Simulation summary

We ran DFT-r2SCAN on LuGaNb2O8 [Cm] and found that its average volume per atom is 13.6 A^3/atom.
We ran DFT-r2SCAN on Ga4NSb2As [I-42m] and found that its highest zone-center phonon frequency of the computed cell is 503.6 1/cm.